Computed values

- YNbO4 (space group C2/m): DFT (r2SCAN) (remark: without LO-TO splitting) highest zone-center phonon 847 cm⁻¹; vs expt.: YNbO4 (M fergusonite (monoclinic), C2/c): highest zone-centre phonon = 815 cm⁻¹ (powder, Raman-active modes only, Raman spectroscopy)
- CaMgAgY (space group F-43m), +3.6% uniaxial strain along [110], other dimensions held: hybrid DFT (HSE06) (remark: without LO-TO splitting) highest zone-center phonon 220 cm⁻¹
- BaNiSn3 (space group I4mm), under biaxial strain of -2% in the (001) plane: PET-OMAD-S (machine-learned potential) lowest optical phonon at the zone centre (negative if imaginary) 73.18 cm⁻¹
- MoRu3Al2 (space group P4/mmm): PET-OMAD-S (machine-learned potential) highest zone-centre vibration of the computed cell 365.8 cm⁻¹
- ZnAlBO4 (space group I-4), at 12 GPa: DFT (r2SCAN) (remark: without LO-TO splitting) highest zone-center phonon 994 cm⁻¹
- HfZr2GeO8 (space group I-42m): DFT (PBEsol) static dielectric constant 23.5
- Sn5SSeTe3 (space group Cm), on the lattice of Ge5SSeTe3: DFT (r2SCAN) lowest optical phonon at the zone centre (negative if imaginary) 35.04 cm⁻¹
- MgSnPBi (space group I212121): OFR2 (remark: doubtful: it includes the strain energy of another functional's geometry) formation energy -0.14 eV per atom
- Ti2PtAu (space group P4/mmm): LDA (VWN) density of states within about 0.2 eV of the Fermi level 1.066 states/eV per atom, mean Fermi velocity 3.861 10⁵ m/s
- Ti3Co2Ag (space group P4/mmm): EAM (force field) (remark: doubtful: it relaxed to a cell whose proportions differ from the given one's by over 8%) volume 15.4 Å³ per atom
- Ag2ZnTiS4 (space group I-4): DFT (PBEsol) elastic constant C13 64.71 GPa, elastic constant C33 82.90 GPa, elastic constant C44 15.99 GPa, Poisson's ratio (Hill average) 0.408, longitudinal speed of sound in a polycrystal 4.479 km/s, transverse speed of sound in a polycrystal 1.762 km/s
- ordered MoS0.5SeTe0.5 (space group P3m1): r2SCAN+rVV10 volume 21.1 Å³ per atom
- ordered GaP0.4Sb0.6 (space group I-4m2): TASK hole mass (harmonic mean over directions) 0.135 m_e
- La2OSe2 (space group Ibam): MACE-MPA-0 (machine-learned potential) lowest optical phonon at the zone centre (negative if imaginary) 78.39 cm⁻¹
- SnPbTe2 (space group P4/mmm): PET-OMAD-S (machine-learned potential) transverse speed of sound in a polycrystal 1.678 km/s, elastic Debye temperature 175.0 K; vs expt.: Pb0.50Sn0.50Te (alloy, NaCl type, Fm-3m): Debye temperature = 181.7 K (6.8e+19 carriers per cm³, from elastic constants)
- Sr2CaSbBr3 (space group P4/mmm): DFT (PBEsol) static dielectric constant 16.1
- Na3In2GaO6 (space group P-31m), -1% uniaxial strain along [0001]: DFT (PBEsol) lowest optical phonon at the zone centre (negative if imaginary) 83.92 cm⁻¹, mean electronic relative permittivity 3.829, long-wavelength refractive index (mean over directions) 1.957, birefringence (extraordinary less ordinary index) -0.230
- Sc4Zn3Al (space group R-3m): PET-MAD-S 1.6 (machine-learned potential) shear modulus (Hill average) 44.12 GPa, Young's modulus (Hill average) 109.9 GPa, elastic constant C11 145.6 GPa, elastic constant C12 43.55 GPa, elastic constant C13 27.39 GPa, elastic constant C33 160.2 GPa
- LuO2 (space group C2/m): DFT (PBEsol) volume 11.9 Å³ per atom
- L12 PtNi3, under biaxial strain of -1% in the (110) plane: DFT (PBEsol) magnetic moment 0.59 μB per atom; vs expt.: unstrained PtNi3 (Cu3Au type (L1_2), ordered, Pm-3m): saturation moment per atom = 0.38 μB (annealed, ordered; extrapolated to 0 K)
- SrZn2AgGa (space group I4mm), in the SrZn2InGa lattice: hybrid DFT (HSE06) density of states within about 0.2 eV of the Fermi level 0.453 states/eV per atom
- beta-BiAsO4: DFT (PBEsol) formation energy -1.37 eV per atom; vs expt.: BiAsO4 (phase not stated): formation enthalpy = -795.21 kJ/mol (298.15 K)
- Li2AgAuZrS4 (space group I222): B1WC computed band gap 2.37 eV
- CuNiGe3O8 (space group Cm): DFT (PBEsol) (remark: without LO-TO splitting) highest zone-center phonon 707 cm⁻¹
- YPd4Ag (space group F-43m): hybrid DFT (HSE06) density of states within about 0.2 eV of the Fermi level 0.606 states/eV per atom
- BaCaMg (space group I4mm), in the BaCaZn lattice: DFT (r2SCAN) resistivity times mean free path, ρλ (in the basal plane) 18.13 10⁻¹⁶ Ω m², resistivity times mean free path, ρλ (along c) 18.17 10⁻¹⁶ Ω m²
- HfIrCuAl (space group F-43m): MACE-MPA-0 (machine-learned potential) volume 15.5 Å³ per atom
- Rb4Li2BiSb (space group Amm2), uniaxial ε_[001] = +3%, ε⊥ = 0: PET-OMat-S (machine-learned potential) (remark: without LO-TO splitting) highest zone-center phonon 391 cm⁻¹
- SrNiTeO6 (space group P312), +1.2% biaxial strain in the (0001) plane: hybrid DFT (HSE06) computed band gap 3.13 eV
- CSi7 (space group Amm2): DFT (r2SCAN) density 2.486 g/cm³, mean distance to the nearest neighbour 2.143 Å, lattice constant a 3.645 Å, lattice constant b 7.356 Å, lattice constant c 10.39 Å, mean distance from the C site to its 4 nearest neighbours 2.064 Å
- ZrRuZn2 (space group P4/mmm), in the ZrRuAu2 lattice: DFT (r2SCAN) resistivity times mean free path, ρλ (along c) 13.14 10⁻¹⁶ Ω m²
- CaAg2Sn3 (space group P6/mmm): MS-PBEl volume 25.8 Å³ per atom